C54 TiGe2 (010) surface, film 8.5 angstroms in thickness | LDA (remark: doubtful: it includes the strain energy of another functional's geometry) | surface energy σ: 1.60 J m-2
Si2CGe (space group Pmn21), (100) surface, 5.0 Å film | r²SCAN (remark: doubtful: it includes the strain energy of another functional's geometry) | surface energy σ: 1.10 J m-2